Computed values

formula	space group	case	functional	remark	result
Sn₃ScMg₂	-	(100) thin film, t_film ≈ 9 Å, surface ∥ parent {110}_tet, Cd replacing the outermost Mg	HSE06	doubtful	density of states within about 0.2 eV of the Fermi energy 0.518 states/eV per atom
(110)-oriented Al₃Co₂Rh surface	P4/mmm	film thickness 6.1 Å	r²SCAN	-	density of states within about 0.2 eV of the Fermi energy 0.348 states/eV per atom; spin polarization near the Fermi level -17.38 %
Cu₅Au₄Ni	P4/mmm	-	HSE06	-	density of states within about 0.2 eV of the Fermi energy 0.251 states/eV per atom
Mo₂NbTa₂S₁₀	Cm	ultrathin sheet, 1 monolayer	r2SCAN+D3(BJ)	-	density of states within about 0.2 eV of the Fermi energy 0.370 states/eV per atom
Fe5Ni7	C2/m	(100) surface, 5.3 Å film	WC	-	density of states within about 0.2 eV of the Fermi energy 1.127 states/eV per atom; spin polarization near the Fermi level -67.87 %; maximum local spin moment 3.069 Bohr magnetons
(100)-oriented Al₃PdCe surface	I4mm	film thickness 8.5 Å	PBEsol	-	density of states within about 0.2 eV of the Fermi energy 2.198 states/eV per atom
(10-10)-oriented Y₃As₂Bi surface	P-3m1	film thickness 14.3 Å	MGGAC	-	density of states within about 0.2 eV of the Fermi energy 0.161 states/eV per atom
Ir₂HfSc	-	(100) thin film, ~9 Å thick ({110} of the parent cubic lattice), outermost Ir replaced by Rh	r²SCAN	doubtful	density of states within about 0.2 eV of the Fermi energy 0.578 states/eV per atom